Simulation summary

amorphous HfO₂ surface with an OH density of 6.7 nm⁻², reaction O-[C6H15Si]* + HfCl4 → O-HfCl3* + [C6H15Si]Cl at a full inhibitor layer of butyl(dimethylamino)dimethylsilane (bound by SiMe2(nBu)(NMe2) + H* → SiC6H15* + C2H7N; 2.5 per nm²), cell footprint 1.19 nm², gas pressure set to 10 Pa / transition-state theory on r2SCAN+rVV10 (remark: not checked against measurements; one patch of a glass that a learned potential made; with estimated vibrations) / base-10 logarithm of the Arrhenius A factor for reaction from the adsorbed precursor state in s⁻¹ at 250 °C 10.5 / lg(k/s⁻¹) for the reaction starting from the adsorbed state, 250 °C -8.0
dehydrated amorphous SiO₂ with 1.4 free OH groups per nm² and strained, exposed Si atoms, reaction O-H* + Hf(MeCp)2Me(OMe) → O-Hf(MeCp)2Me* + MeOH (Hf(MeCp)2Me(OMe) = methoxo(methyl)bis(methylcyclopentadienyl)hafnium), cell footprint 1.45 nm² / HSE06-D3(BJ)//r2SCAN+rVV10 (remark: r2SCAN+rVV10 missed its lab check on barriers; one patch of a glass that a learned potential made; the slab has a lower form) / energy barrier with respect to the adsorbed state 1.48 eV / transition-state level, with the zero of energy at the separated reactants -0.76 eV
bare W(110), reaction C8H20NSi* → CH2* + C7H18NSi* at a full inhibitor layer of butyl(dimethylamino)dimethylsilane (bound by SiMe2(nBu)(NMe2) → SiC8H20N* + ½ H2; 2.0 per nm²), 1.48 nm² cell / transition-state theory on r2SCAN+rVV10 (remark: this method missed its lab check on layers' densities and losses; with estimated vibrations) / Arrhenius Ea of the forward reaction at 250 °C 0.13 eV / common logarithm of the preexponential factor (in s⁻¹) of the forward rate constant at 250 °C 12.8 / log10 of the forward rate coefficient in s⁻¹ at 250 °C 11.5 / log₁₀ of the forward reaction rate per surface site (s⁻¹) at 250 °C, back reaction ignored 11.5
Cu(111) (clean surface), reaction RuO4 → RuO3* + O* at a full inhibitor layer of butyltrihydroxysilane (bound by Si(nBu)(OH)3 → SiC4H11O3* + ½ H2; 5.4 per nm²), cell footprint 1.48 nm² / optB88-vdW//r2SCAN+rVV10 (remark: not checked against measurements; a higher saddle may lie on the way; from a constrained structure, not a true saddle; the inhibitors move aside, over an unknown barrier; the reference layer relaxed to a lower form) / transition-state level, with the zero of energy at the separated reactants 2.58 eV / energy barrier with respect to the adsorbed state 3.08 eV / ΔETS, inhibited minus uninhibited surface, each at its best site 4.48 eV
TiN(100) (clean surface), reaction [C6H5N]H* + Si2Cl6 → [C6H5N]Si(SiCl3)Cl2* + HCl at a full inhibitor layer of aniline (bound by aniline → C6H6N* + ½ H2; 4.5 per nm²), less one molecule per cell,, cell footprint 1.78 nm² / rev-vdW-DF2//r2SCAN+rVV10 (remark: not checked against measurements) / net reaction energy with reactants and products at infinite separation 1.33 eV
Ru(0001) (clean surface), reaction [C5H14NSi]* + Hf(MeCp)2Me2 → Me* + [C5H14NSi]Hf(MeCp)2Me* (Hf(MeCp)2Me2 = dimethylbis(methylcyclopentadienyl)hafnium) at a full inhibitor layer of (dimethylamino)trimethylsilane (bound by SiMe3(NMe2) → SiC5H14N* + ½ H2; 1.9 per nm²), cell footprint 1.57 nm², gas pressure set to 10 Pa / transition-state theory on optB88-vdW//r2SCAN+rVV10 (remark: not checked against measurements; from a constrained structure, not a true saddle; the top may be a constrained point on the way into the layer; with estimated vibrations) / lg(k/s⁻¹) for the reaction starting from the adsorbed state, 250 °C 3.9
Mo(110) (clean surface), H2 adsorbed on a full inhibitor layer of trimethylamine (bound by NMe3 → C3H8N* + ½ H2; 3.3 per nm²), cell footprint 1.54 nm² / r2SCAN+rVV10 / Δμ per cell on adsorption (positive for positive end outward) -0.01 e Å / Φ(with adsorbate) − Φ(without adsorbate) 0.01 eV / ΔZPE for adsorption 0.06 eV / ΔS_ads^harm at 250 °C, 1 bar -76 J/(mol K)
disordered RuO2 layer on Ru(0001), with 3.8 OH per nm² (a model of ruthenium's native oxide), carrying the product of O-H* + MoOCl4 → O-MoOCl3* + HCl, H2 adsorbed, 1.57 nm² cell, gas at 10 Pa / transition-state theory on r2SCAN+rVV10 (remark: not checked against measurements; one patch of a glass that a learned potential made) / log10 of the equilibrium site occupancy (fraction of sites) by the intact molecule at 250 °C, neglecting reactions -8.3
wurtzite CoO(0001) with 5.7 bridging OH per nm² (a model of native cobalt oxide), reaction C4H9S* + H2O → BuSH + OH* at a full inhibitor layer of butanethiol (bound by BuSH + OH* → C4H9S* + H2O; 5.7 per nm²), cell footprint 1.40 nm², gas pressure set to 10 Pa / transition-state theory on rev-vdW-DF2//r2SCAN+rVV10 (remark: r2SCAN+rVV10 missed its lab check on layers' densities and losses; includes a rearrangement of the surface; may be too slow, as its settled product isn't used; this method nearly closes the oxide's gap) / log10 of the net rate per site in s⁻¹ at 150 °C, ignoring competing reactions -7.8 / log10 of the net rate per site in s⁻¹ at 250 °C, ignoring competing reactions -5.0 / log10 of the net rate per site in s⁻¹ at 350 °C, ignoring competing reactions -3.2 / log10 of the net rate per site in s⁻¹ at 450 °C, ignoring competing reactions -2.1
amorphous MoO3 with 4.1 OH per nm² (a model of molybdenum's native oxide), H2O adsorbed on a full inhibitor layer of butanethiol (bound by BuSH + OH* → C4H9S* + H2O; 4.1 per nm²), 1.46 nm² cell, gas at 10 Pa / transition-state theory on r2SCAN+rVV10 (remark: this method missed its lab check on layers' densities and losses; one patch of a glass that a learned potential made) / log10 of the equilibrium site occupancy (fraction of sites) by the intact molecule at 250 °C, neglecting reactions -5.7